Compound  Symmetry  Case  Functional  Remark  Result
4H-silicon carbide  No. 186  Cl_{C}, 4H polytype, charge +2, spin 1/2, on the hexagonal site of C, about Cs symmetry, nucleus: C with 4 Si at 1.83 to 1.90 Å, 1.83 Å from the atom with the most spin, mean of 2 alike  r2SCAN on HSE06 geometries  -  net spin on the atom (in its Voronoi cell) 0.026 electrons
α-cristobalite SiO2(101) terminated by 4.9 non-geminal single silanol groups per nm²  -  reaction O-SiMe2(NMe2)* + H2O → O-SiMe(NMe2)(OH)* + CH4 (co-reactant's ligand exchange; following O-H* + SiMe2(NMe2)2 → O-SiMe2(NMe2)* + HNMe2; the grafted Si is bonded to one O of the surface), 1.63 nm² surface cell  HSE06-D3(BJ)//r2SCAN+rVV10  r2SCAN+rVV10 missed its lab check on barriers; a higher saddle may lie on the way  activation barrier (from the adsorbed state) 2.45 eV; transition-state energy (relative to the separated reactants) 1.71 eV; reverse barrier (from the adsorbed products) 2.93 eV
initially clean amorphous HfO2 with 0.8 O atoms per nm² each replaced by 2 F  -  reaction O(surface) + 2 HF(g) → 2 F(surface) + H2O(g), 1.20 nm² surface cell  HSE06//r2SCAN+rVV10  not checked against measurements; one patch of a glass that a learned potential made  mean reaction energy (from zero up to this coverage) -2.85 eV
tetragonal (P42/nmc) Hf0.5Zr0.5O2 with Ca on 6.25% of the cation sites and compensating vacancies on 3.12% of the O sites  -  clamped to the polar phase's (001) plane at +2% biaxial strain, in its own lowest orientation, one quasi-random Hf15Zr15Ca2O62 cell  r2SCAN+rVV10  the tetragonal cell is distorted, and is tetragonal only on average  mean Born effective charge of Ca 2.53 e; mean Born effective charge of Hf 5.18 e; mean Born effective charge of Zr 5.28 e; mean Born effective charge of O -2.61 e
Si adsorbed on free-standing single-layer 2H-MoSe2  -  -  dielectric-dependent range-separated hybrid r2SCAN  such values missed their lab check  transition level above valence band (+2/+1) 0.59 eV; transition level below conduction band (+2/+1) 1.85 eV; transition level relative to the vacuum level (+2/+1) -5.40 eV
reaction Ru(CH2CHCH2)2(cod)* → Ru(CH2CHCH2)(CH2CCH2)(cod)* + H* on Ru(0001)  -  cod: 1,5-cyclooctadiene  r2SCAN+rVV10//rev-vdW-DF2  this method puts whole depositions too far uphill; a bond is so stretched that an adsorbate may be little more than its pieces  reaction energy (each species adsorbed separately) -2.43 eV
Ti(NMe2)4 adsorbed on bare amorphous InGaZnO4  -  molecular adsorption, coverage 0.86 nm⁻²  RPBE-D3//r2SCAN+rVV10  not checked against measurements; one small patch, and a learned potential made the glass; at best metastable, as a reacted form is lower in r2SCAN+rVV10  adsorption energy (negative if bound) -2.98 eV
Cu (111), bare  -  reaction RuCpEt(CO)2 → C9H9O2Ru* + H* (by C-H scission; RuCpEt(CO)2 = dicarbonyl(cyclopentadienyl)(ethyl)ruthenium), 0.88 nm² supercell  RPBE//r2SCAN+rVV10  not checked against measurements  reaction energy (from the separated reactants to the adsorbed products) 1.96 eV
rutile TiO2 with 1 Ti replaced by Pb and 1 oxygen vacancy in a supercell of 8 formula units  -  most stable of the configurations tested, unstressed, monoclinic Cm, axes as in ideal rutile with a ≤ b  GGA-PBEsol  not checked against measurements; the rutile cell is partly reconstructed; undoped rutile TiO2 comes out much too soft; includes local shifts around the defects  mean polar displacement of Ti along a 0.004 Å; mean polar displacement of Ti along b 0.004 Å; mean polar displacement of Ti along c 0.102 Å
silicon-I  -  O_{i}–Se_{Si} pair, N↑ − N↓ equivalent to 1 μB at q = +1 and 0 μB at q = 0  HSE  such values missed their lab check  relaxation energy (charge +1, from the geometry of charge 0) 0.02 eV; Huang Rhys factor (charge +1, from the geometry of charge 0) 0.78; effective phonon energy (charge +1, along the +1/0 configuration coordinate) 29 meV; relaxation energy (charge 0, from the geometry of charge +1) 0.02 eV; Huang Rhys factor (charge 0, from the geometry of charge +1) 0.76; effective phonon energy (charge 0, along the +1/0 configuration coordinate) 28 meV
formation of H3PO4 and BF(OH)2 from HF and P(O)(OH)2(OB(OH)2) in an aqueous medium  -  in pure water, 1 M undissociated molecules, continuum solvation only  r2SCAN-D4/SMD//B3LYP-D4  ωB97M-V favors borates' fluorination far too much, to judge by measurements; the continuum hydrates HF too weakly  Gibbs energy of reaction at 25 °C -34.8 kJ/mol
ZrO2 in the polar orthorhombic phase (space group Pca2_1, No. 29) with uncompensated V_O on 1.56% of O sites  -  zero stress, Zr32O63 supercell, homogeneous switching via Pbcm with O atoms crossing the cation planes  r²SCAN  the same calculation in r2SCAN+rVV10 missed its lab check; real films switch at far lower fields  intrinsic coercive field from the path's steepest slope (forward) 14.1 MV/cm; intrinsic coercive field from the path's steepest slope (backward) 14.2 MV/cm